Computed values

Crystal & Symmetry & Functional & Bulk modulus B$_0$ [GPa] \\
\hline
NiRh$_2$Zn$_3$ & P4/mmm, #123 & SevenNet-0 (machine-learned potential) & 176 \\
Al5N4As & Imm2 & PET-OMat-S (machine-learned potential) & 147 \\
ordered Mg$_{0.5}$Zn$_{0.5}$SiP$_2$ & Cm, #8 & PET-OMAD-S+D3(BJ) (machine-learned potential) & 84 \\
NbCd$_2$Ag & P4/mmm, #123 & PET-OMAD-S (machine-learned potential) & 108 \\
NbFePt$_2$ & P4/mmm, #123 & DFT-PBEsol & 262 \\
MgLa$_2$Ag & Fm$\bar{3}$m, #225 & DFT-HSE06 & 40 \\
ordered Zn$_{0.2}$Mg$_{0.8}$Se$_{0.4}$Te$_{0.6}$ & I$\bar{4}$m2, #119 & MACE-MPA-0 (machine-learned potential) & 42 \\
YLuPAsO$_8$ & I$\bar{4}$m2, #119 & DFT-PBEsol & 146 \\
HfWPtS$_6$ & P3m1, #156 & rVV10 & 47 \\
NaLiCdTiO4 & I-4 & SevenNet-l3i5+D3(BJ) (machine-learned potential) & 69 \\
ordered Cd$_{0.75}$Hg$_{0.25}$S$_{0.5}$Te$_{0.5}$ & R3m, #160 & Stillinger-Weber (force field) & 48 \\
Al$_6$P$_3$As$_2$Sb & Pmm2, #25 & DFT-PBEsol & 75 \\
V$_2$Os & P$\bar{3}$m1, #164 & DFT-PBEsol & 284 \\
GeSc$_4$STe$_6$ & P$\bar{3}$m1, #164 & rVV10 & 34 \\
TiRu$_4$Al$_3$ & P4/mmm, #123 & DFT-PBEsol & 225 \\
Mg3AsBr3 & Pm & DFT-PBEsol & 14 \\
ZrNiSi & Imma, #74 & DFT-PBEsol & 181 \\
ZrMoSeTe$_3$ & P3m1, #156 & rVV10 & 37 \\
ordered K$_{0.5}$Cs$_{0.5}$LiS & P4mm, #99 & PET-MAD-S 1.6 (machine-learned potential) & 23 \\
Pb$_2$CaBiBr$_2$Cl & P4/mmm, #123 & PET-OMAD-S (machine-learned potential) & 32 \\
FrScSe$_2$ & P6$_3$/mmc, #194 & DFT-HSE06 & 41 \\
ordered Mg$_{0.5}$Zn$_{0.5}$SnO$_3$ & Imm2, #44 & B3LYP & 83 \\
Mg5OTe4 & I-4m2 & MACE-MPA-0 (machine-learned potential) & 39 \\
NaLuTe$_2$ & R$\bar{3}$m, #166 & DFT-PBEsol & 33 \\